First-principles data

According to evGW0@PBEsol, monoclinic CaTl2I4 (C2/m) (uniaxial [010] strain of -3.6%) has a computed energy gap of 3.77 eV.

At the HSE06 level, Cs2O8IBr (I-4m2) shows a formation energy from the elements of -0.49 eV atom⁻¹.

At the HSE06+D3(BJ) level, Sr2TeCl2 (P-3m1) shows a max. Γ phonon freq. (computed cell) of 201.4 cm-1.

According to r²SCAN+D4, tetragonal SrAgO2 (P4/mmm) (uniaxial [001] strain of -0.8%) has a volume of 14.6 Å³ per atom.

At the LDA level, rhombohedral SiSn (R3m) shows a computed smallest valence-to-conduction band gap at the same k-point of 0.360 eV.

At the PBEsol+DMFT level, orthorhombic Ti3VCN3 (Pmm2) shows a max. long-lived d moment (PM state) of 0.624 Bohr magnetons, a largest unscreened (instantaneous) d-shell local moment of 1.893 Bohr magnetons and a quasiparticle mass enhancement factor m*/mb of 1.490.

According to PET-OMat-S (machine-learned potential), monoclinic GaBiS2 (P2/c) (remark: without LO-TO splitting) has a top zone-centre optical mode of 337 cm-1.

According to CHGNet 0.3.0 (machine-learned potential), Fe7Al2 (P-3m1) (at 9 GPa) has a volume of 11.0 Å³ per atom.